First-principles data

C2MoTi [No. 166] by r2SCAN+rVV10 → bulk modulus 315 GPa